DFT results

ωB97M-V/SMD//B3LYP-D4 run on Ga–O bond rupture by aqueous HCl attack on gallium silicate modeled as the [Ga(OH)₃–OSi(OH)₃]⁻ cluster, 3 more waters included explicitly, 1 mol dm⁻³ etchant with its components already associated, metal first takes up the new ligand (remark: this method missed its lab check; the metal has fewer neighbors than in many solids, so may react far more easily than its film; the metal may hold too few waters; ωB97M-V's barriers on metals are below measured ones; forms with a further bridge, which can be much lower, were left out) finished: gas-phase electronic component of the free-energy barrier at 25 °C = 50.5 kJ mol⁻¹, solvation part of ΔG_act (continuum model, T = 25 °C) = 6.4 kJ mol⁻¹, zero-point correction to the Gibbs free energy barrier at 25 °C = -13.9 kJ mol⁻¹, thermal enthalpy term in the activation free energy at 25 °C = -1.9 kJ mol⁻¹, activation entropy term −TΔS‡ at 25 °C = 2.7 kJ mol⁻¹
ωB97M-V/SMD//B3LYP-D4 run on Si–O bond cleavage in Si(OH)₂F-OSiH₃ (a cluster model of SiO₂) by aqueous F⁻ in the presence of NH₄⁺, 3 additional explicit water molecules, 1 M preassociated etchant, associative pathway (remark: this method missed its lab check) finished: gas-phase electronic component of the free-energy barrier at 25 °C = -49.9 kJ mol⁻¹, solvation part of ΔG_act (continuum model, T = 25 °C) = 40.3 kJ mol⁻¹, zero-point correction to the Gibbs free energy barrier at 25 °C = 11.4 kJ mol⁻¹, thermal enthalpy term in the activation free energy at 25 °C = -5.3 kJ mol⁻¹, activation entropy term −TΔS‡ at 25 °C = 66.3 kJ mol⁻¹